Simulation summary

According to HSE06 on r2SCAN+rVV10 geometries, lithium and silicon co-doped GaN, rocksalt phase, at 2.08% and 4.17% of the cation sites, respectively (stress-free, one quasi-random Ga45Si2LiN48 cell) (remark: not checked against measurements) has a ΔE_VBM with respect to the wurtzite phase (aligned at anion sites) of -0.30 eV and a conduction band minimum relative to that of the wurtzite phase, anion-aligned of -1.19 eV.

According to HSE06 on r2SCAN+rVV10 geometries, zinc blende AlN with Sr on 8.33% of the cation sites and Si on 8.33% of the cation sites (stress-free, one quasi-random Al40Sr4Si4N48 cell) (remark: not checked against measurements) has a ΔE_VBM with respect to the wurtzite phase (aligned at anion sites) of 0.25 eV and a conduction band minimum relative to that of the wurtzite phase, anion-aligned of -0.55 eV.